First-principles data

Q: What does optB86b-vdW on r2SCAN geometries give for a W interstitial (Wᵢ) in Ta₄N₃ (I4/mmm, #139) (vacancy-ordered B1 superstructure) (remark: not checked against measurements)?
A: The heat of solution of W from bulk tungsten is 8.80 eV.

Task: estimate the RPBE on r2SCAN geometries result for a vanadium dopant on an Al site in Ru₂Al₃ (I4/mmm, #139) (energetically preferred site among the inequivalent ones) (remark: not checked against measurements).
Answer: solution energy of V relative to bulk V and bulk Al 0.44 eV

Task: estimate the PBEsol on r2SCAN geometries result for a single Co impurity atom in glassy SiOₓ with x = 1.75 (q = -1, midgap Fermi level, mean over the most stable site in each supercell) (remark: not checked against measurements; the glass is a bond-switching model; this method may prefer other sites).
Answer: insertion energy relative to bulk Co 4.00 eV and dissolution energy with respect to a free Co atom -1.82 eV

Task: estimate the RPBE on r2SCAN geometries result for a Pd dopant on a N site (Pd(N)) in Nb₄N₃ (I4/mmm, #139) (energetically preferred site among the inequivalent ones) (remark: not checked against measurements).
Answer: dissolution energy of Pd with bulk Pd and N₂ as reference states 6.01 eV

Q: What does r2SCAN give for Ag_i in amorphous ZrSiO₄ (q = +1, midgap Fermi level, mean over the most stable site in each supercell) (remark: not checked against measurements; a learned potential made the glass)?
A: The insertion energy relative to bulk Ag is 0.38 eV and the dissolution energy with respect to a free Ag atom is -2.49 eV.

Task: estimate the optB86b-vdW on r2SCAN geometries result for a Pd dopant on a Ti site (Pd(Ti)) in Ti₂N (P4₂/mnm, #136) (element-rich limits at μi = μi(pure element) or where a vacancy formation energy reaches zero, other compounds neglected) (remark: not checked against measurements).
Answer: solution energy of Pd under Ti-rich conditions, relative to bulk Pd 2.74 eV and solution energy of Pd under N-rich conditions, relative to bulk Pd 0.56 eV

Task: estimate the PBEsol on r2SCAN geometries result for a Bi dopant on a Ti site (Bi(Ti)) in Ti₂AlN (P6₃/mmc, #194) (remark: not checked against measurements).
Answer: solution energy of Bi relative to bulk Bi and bulk Ti 4.81 eV

Task: estimate the RPBE on r2SCAN geometries result for a Ta dopant on a Hf site (Ta(Hf)) in HfC (Fm-3m, #225) (element-rich limits at μi = μi(pure element) or where a vacancy formation energy reaches zero, other compounds neglected) (remark: not checked against measurements).
Answer: solution energy of Ta under Hf-rich conditions, relative to bulk Ta -0.55 eV and solution energy of Ta under C-rich conditions, relative to bulk Ta -1.67 eV